Simulation summary

r2SCAN+U fit to orders predicts that Cs4Cr3Br2Cl10 in Cm (transition: Curie) has a paramagnetic Curie temperature θp by total-energy mapping of magnetic orders of 69 K.
r2SCAN fit to orders predicts that MnFe2S4 in Pc (transition: Curie) has a paramagnetic Curie temperature θp by total-energy mapping of magnetic orders of -2553 K.
r2SCAN+U fit to orders predicts that Mn3TaO6 in P1 (transition: Curie) has a paramagnetic Curie temperature θp by total-energy mapping of magnetic orders of -131 K.
r2SCAN+rVV10 fit to orders predicts that Cs10Fe2O3Se5 in P-3m1 (transition: Néel) has a paramagnetic Curie temperature θp by total-energy mapping of magnetic orders of -2012 K, a magnon bandwidth W from a fit to the energies of magnetic configurations of 185 meV and a spin-wave speed c from a spin model fitted to the energies of magnetic orderings of 68.5 km/s.
r2SCAN+U fit to orders predicts that NaScV3O5 in Pmc2_1 (transition: Néel) has a paramagnetic Curie temperature θp by total-energy mapping of magnetic orders of -1583 K.
r2SCAN+U fit to orders gives rhombohedral perovskite LaCrO3 (transition: Néel) a paramagnetic Curie temperature θp by total-energy mapping of magnetic orders of -292 K, a magnon bandwidth W from a fit to the energies of magnetic configurations of 46 meV and a spin-wave speed c from a spin model fitted to the energies of magnetic orderings of 15.6 km/s. As measured, LaCrO3 (Pnma) has a Curie-Weiss temperature of -600 K.
r2SCAN+U fit to orders predicts that NiFeF6 in P2_1/c has a paramagnetic Curie temperature θp by total-energy mapping of magnetic orders of -294 K.
r2SCAN fit to orders gives rhombohedral LaFeO3 (transition: Néel) a paramagnetic Curie temperature θp by total-energy mapping of magnetic orders of -1324 K, a magnon bandwidth W from a fit to the energies of magnetic configurations of 127 meV and a spin-wave speed c from a spin model fitted to the energies of magnetic orderings of 44.4 km/s. Measurements on LaFeO3 (Pnma) find a Curie-Weiss temperature of -2000 K (very approximate, Curie-Weiss law poorly obeyed).
r2SCAN+U fit to orders predicts that Mn2O3 in Pbcn (transition: Néel) has a paramagnetic Curie temperature θp by total-energy mapping of magnetic orders of 34 K, a magnon bandwidth W from a fit to the energies of magnetic configurations of 30 meV and a spin-wave speed c from a spin model fitted to the energies of magnetic orderings of 4.5 km/s. When Mn2O3 (phase not stated) is measured, the Curie-Weiss temperature is -176 K.
r2SCAN+U fit to orders gives Cr2ClF5 in C2 (transition: Néel) a paramagnetic Curie temperature θp by total-energy mapping of magnetic orders of -46 K.
r2SCAN fit to orders predicts that Fe2GeS4 in I-42m (transition: Néel) has a paramagnetic Curie temperature θp by total-energy mapping of magnetic orders of -1538 K, a magnon bandwidth W from a fit to the energies of magnetic configurations of 118 meV and a spin-wave speed c from a spin model fitted to the energies of magnetic orderings of 30.6 km/s.
r2SCAN+U fit to orders gives spinel Co2SiO4 (transition: Curie) a paramagnetic Curie temperature θp by total-energy mapping of magnetic orders of 59 K. Measurements on Co2SiO4 (orthorhombic, Pnma) find a Curie-Weiss temperature of -65 K.
r2SCAN+rVV10 fit to orders predicts that GdBi3O6 in P2/c (transition: Néel) has a paramagnetic Curie temperature θp by total-energy mapping of magnetic orders of -4 K.
r2SCAN fit to orders gives LiCr2F6 in Pc (transition: Curie) a paramagnetic Curie temperature θp by total-energy mapping of magnetic orders of 165 K, a magnon bandwidth W from a fit to the energies of magnetic configurations of 53 meV and a spin-wave stiffness D from energy mapping of 31 meV Å².
r2SCAN fit to orders predicts that KCr5O2N4 in P-3m1 (transition: Curie) has a paramagnetic Curie temperature θp by total-energy mapping of magnetic orders of -1271 K, a magnon bandwidth W from a fit to the energies of magnetic configurations of 158 meV and a spin-wave stiffness D from energy mapping of 529 meV Å².